Computed values

Calculations on SiH3SiH2 adsorbed on Mo(110) already carrying 7.1 F adatoms per square nanometre (1.12 nm² cell) with rev-vdW-DF2 (remark: this method missed its lab check on clean surfaces; the layer rearranges into a higher form than its reference, and a lower one may exist; an adsorbate has partly split) yield a formation energy (reference species: SiH4(g), H2(g)) of -3.05 eV and a ΔE_ads relative to the clean surface (positive = weaker adsorption) of -0.80 eV.
Calculations on CHNC* on Ru(10-11) with rev-vdW-DF2 (remark: this method missed its lab check) yield a formation energy E_f with respect to gaseous CH4, NH3 and H2 of 2.57 eV.
Calculations on F on O's site in amorphous InGaZnO4 (cooled at 3 K/ps) (at an O site originally bonded to Zn at 2.02 Å, In at 2.07 Å, Zn at 2.10 Å, In at 2.12 Å, Fermi level at the conduction band minimum, against ½F2 and ½O2) with HSE06 (remark: a learned potential made the glass; not checked against measurements; one site in one model) yield a formation energy of the defect in the +1 charge state of -0.95 eV.
Calculations on CCHCHC adsorbed on Rh(111) already carrying 4.0 N adatoms per square nanometre (1.01 nm² cell) with optB88-vdW//rev-vdW-DF2 (remark: the same calculation in rev-vdW-DF2 missed its lab check on clean surfaces) yield a formation energy (reference species: CH4(g), H2(g)) of 4.69 eV and a ΔE_ads relative to the clean surface (positive = weaker adsorption) of 0.56 eV.